[r2SCAN + a Boltzmann size-effect model] Ni2AuSn4 (space group R-3m), (11-20) top surface, current along [1-100], single crystal with fully diffuse surfaces (remark: not checked against measurements; its bulk resistivity comes from a calculation that missed its lab check): line resistivity at 295 K (5 nm CD, aspect ratio 1) = 25.9 μΩ cm, line resistivity at 295 K (10 nm CD, aspect ratio 1) = 17.1 μΩ cm, line resistivity at 295 K (20 nm CD, aspect ratio 1) = 12.5 μΩ cm
[PBE0-D3(BJ)] the gas-phase reaction InH2(SiH3) → InH(SiH3) + H (remark: not checked against measurements): entropy change of the reaction at 298 K and 1 bar = 112 J/(mol K)
[harmonic transition-state theory on RPBE//rev-vdW-DF2] the reaction Zr(Cp)* + H* → Zr* + CpH* on Al-terminated D023-ZrAl3(110) (remark: a lower minimum lies just before the saddle; only an estimate, as no saddle converged): log10 of the site-normalized forward rate constant in s⁻¹ at unit coverages, 200 °C = -25.7, log10 of the site-normalized forward rate constant in s⁻¹ at unit coverages, 300 °C = -18.9, log10 of the site-normalized forward rate constant in s⁻¹ at unit coverages, 400 °C = -14.1
[G0W0@ωB97X-D3(BJ)//ωB97X-D3(BJ)] gaseous SOBr2, name: thionyl bromide: ionization energy of occupied level 1, counted from the highest, degenerate levels grouped = 10.6 eV, ionization energy of occupied level 2, counted from the highest, degenerate levels grouped = 10.9 eV, ionization energy of occupied level 3, counted from the highest, degenerate levels grouped = 11.3 eV, ionization energy of occupied level 4, counted from the highest, degenerate levels grouped = 11.7 eV, ionization energy of occupied level 5, counted from the highest, degenerate levels grouped = 12.4 eV, ionization energy of occupied level 6, counted from the highest, degenerate levels grouped = 12.4 eV
[r2SCAN+rVV10] normal Si–O bond near the SiO2/SiC interface on the polar faces of the 4H polytype, in interface model 3, 0.2 Å into the amorphous SiO2 from interface 1, the Si face, (0001), of 4H-SiC against SiO2, total charge 0, reaction: Si-O + NH3 → Si-NH2 + H-O (remark: one path at one site in one model; the bonds that change differ from those named; not checked against measurements): initial-state energy on the reaction path, measured from the bare neutral site and isolated NH3 = -0.77 eV, saddle-point energy relative to the neutral site and NH3 at infinite separation = 1.28 eV, EFS relative to neutral site + NH3(g) = 0.23 eV
[r2SCAN on HSE06 geometries] cassiterite (tin dioxide), Sb(Sn)–Al(Sn), charge +1, spin 1/2, about C1 symmetry, nucleus: Sn with 6 O at 2.06 to 2.10 Å, 4.85 Å from the atom with the most spin: local spin population from Voronoi analysis = 0.000 electrons
[r2SCAN] non-crystalline Ga-Zn oxide of metal composition Ga:Zn = 5:1, O atom (bonded to 2 Ga and 1 Zn; 3.36 Å from the defect) at two interstitial H from a split H2 (charge 0; as one H on metal and a hydroxyl; the metals nearest to either H are Ga at 1.6 Å, Ga at 2.4 Å, Ga at 2.5 Å, Zn at 2.8 Å and Ga at 3.0 Å) (remark: such values missed their lab check; a learned potential made the glass): C_Q (e²qQ/h) of ¹⁷O = 5.16 MHz, asymmetry parameter of the nuclear quadrupole interaction = 0.12
[HISS] cubic diamond (carbon), Y(C), spin-polarized, total moment 0 μB at charge state +1 and 1 μB at charge state 0 (remark: the spin is unsure; may be a broken-symmetry spin state; this method missed its lab check): donor level (+1/0) above Ev = 1.62 eV, donor level (+1/0) below Ec = 4.39 eV
[RPBE on r2SCAN geometries] trigonal W2C (ditungsten carbide) (space group P-31m, #162), vacancy-assisted Ga migration, substituting for W, as a complex with a vacant W site (remark: not checked against measurements; activation energies built on it missed their lab check): activation energy for migration in the [001] direction = 3.14 eV, upper-bound activation energy for migration in three dimensions = 3.51 eV, highest saddle-point energy for solute jumps, relative to the most stable solute–vacancy pair = 2.72 eV
[PBEsol ΔSCF on r2SCAN+rVV10 geometries] bare Co(0001) surface, O atom (in C11H10Co2O5; bonded to C; O-C 1.14 Å) of the adsorbed product of the step CCTBA → CO* + C11H10Co2O5* (CCTBA dissociates at its Co-C bond), adsorbed at a surface density of 1.19 × 10¹⁴ per cm² (remark: not checked against measurements; the product may have lower forms; a charge-transfer final state, so the main line may lie higher): ΔEB(O 1s) + Φ(adsorbate-free surface), relative to gaseous Co2(CO)6(HC≡CtBu), O bonded to C = -1.80 eV
[r2SCAN] non-crystalline Ga-Zn oxide of metal composition Ga:Zn = 2:1, Ga atom (neighbours O at 1.81, 1.83, 1.84 and 1.89 Å; nearest metal Ga at 3.01 Å; 4.98 Å from the defect) at an O vacancy holding one H (charge 0; as H on metal; the missing O was bonded to 2 Ga and 1 Zn; nearest metals Ga at 1.7 Å, Ga at 1.9 Å, Zn at 2.0 Å, Zn at 3.1 Å and Ga at 3.3 Å) (remark: not checked against measurements; a learned potential made the glass; it may ionize in a larger cell; this method's Ga and In couplings were 30 to 70% too small in two measured radicals; the isotropic part lacks core polarization; this form is never the stable one in HSE06): isotropic hyperfine parameter for ⁶⁹Ga = 185 MHz, principal ⁶⁹Ga hyperfine coupling constant of smallest magnitude = 181 MHz, ⁶⁹Ga hyperfine tensor eigenvalue of second-largest magnitude = 181 MHz, ⁶⁹Ga hyperfine principal value (largest in magnitude) = 193 MHz
[DD-PBE0 on HSE06 geometries] GaN (gallium nitride), Ge(Ga)–Fe(Ga), charge 0, spin 2, about C1 symmetry, nucleus: Fe with 4 N at 2.02 to 2.10 Å, part of the defect and with the most spin: local spin population from Voronoi analysis = 3.601 electrons